Computed values

r2SCAN meta-GGA gives vacancy-mediated Cu diffusion in TaSi2 (tantalum silicide) [P6222] (replacing tantalum, with a tantalum-site vacancy as its partner) a Bader charge of Cu (at the transition state) of -0.05 e, a magnetic moment of Cu (at the transition state) of 0.0 μB, a relaxation volume (at the transition state) of 3.3 Å³, a shortest Cu-Si distance (at the transition state) of 2.42 Å and a shortest Cu-Ta distance (at the transition state) of 2.82 Å. RPBE ΔSCF on r2SCAN+rVV10 geometries predicts that an N atom (bonded to 2 C and Si, and to Ru of the surface) of intact adsorbed SiMe3(NEt2) on clean Ru(0001) (coverage 0.99 × 10¹⁴ cm⁻²) (remark: not checked against measurements) has a core-level N 1s binding-energy shift (relative to N bonded to 2 C and Si in gaseous SiMe3(NEt2), after adding the adsorbate-free surface's work function) of 0.59 eV. r2SCAN meta-GGA gives an In atom (bonded to 7 O; to 6 O without the defect; 2.42 Å from the defect) at interstitial H (charge -1; as a hydroxyl; nearest metals In at 2.4 Å, Ga at 2.5 Å, In at 2.5 Å, In at 2.7 Å and Ga at 3.0 Å) in amorphous In-Ga oxide (In:Ga = 1:1) (remark: not checked against measurements; a learned potential made the glass; metals trap two of the electrons, and in HSE06 such forms are almost never as stable as charge +1; includes a lasting rearrangement of the glass; without the cell's charged background, about 0.2 eV higher per unit of positive charge; with the core hole its sign may differ) an initial-state In 1s binding-energy shift (relative to its element's mean in the defect-free film) of -0.08 eV and an initial-state In 1s binding-energy shift (relative to the same atom without the defect) of -0.34 eV. a mean-field microkinetic model on rev-vdW-DF2 (worse than guessing on published processes) predicts that Mo deposition on an Mo(110) substrate by thermal ALD with sequential exposures to Mo(CO)6 and then N2O (doses: 10 Pa for 2 s then 100 Pa for 10 s, with 5 s purges) (remark: this model missed its lab check; the model has no sink for the precursor's carbon, so any that stays limits growth; saturation is unsure, as dense layers rebuild the surface; unlimited, CVD-like growth from an endless supply of gas, with solid MoO2 favoured) has a net Mo growth per cycle (200 °C) of 130 atoms/nm². DD-PBE0 on HSE06 geometries predicts that the (V_Ge–V_Si) defect complex in zinc-blende SiGe [F-43m] (an ordered alloy, charge -2, spin 1, about Cs symmetry, nucleus: Si with 4 Ge at 2.40 to 2.42 Å, 2.42 Å from the atom with the most spin, mean of 2 alike) (remark: the isotropic part lacks core polarization) has an isotropic ²⁹Si hyperfine coupling a of -9.43 MHz and an axial ²⁹Si hyperfine coupling b (A∥ = a + 2b) of -2.37 MHz. DD-RSH-CAM predicts that the point defect Ta_i in zinc-blende GaSb [F-43m] (remark: an unsure finite-size correction; a lower state may be missing; this method missed its lab check on levels) has a zero phonon line (electron capture at charge +2) of 0.55 eV, a relaxation energy (electron capture at charge +2) of 0.11 eV, a mean phonon energy (electron capture at charge +2) of 18 meV, a lower bound on the Huang Rhys factor (electron capture at charge +2) of 6.4, a classical barrier to nonradiative capture (electron capture at charge +2) of 0.42 eV and an emission peak if radiative (electron capture at charge +2) of 0.44 eV. r2SCAN meta-GGA predicts that a stack of monoclinic ZrO2(010) between TiN(001) electrodes (remark: one small model of the interface) has a number of Bader electrons gained by the electrode per interface area of -0.91 per nm². r2SCAN-D4//ωB97X-D3(BJ) predicts that the gas-phase ion-pair formation e⁻ + Ru(CO)3(py) → Ru(CO)2(py)⁻ + CO⁺ + e⁻ (py: pyridine) (remark: not checked against measurements) has a thermochemical threshold energy at 0 K of 14.43 eV.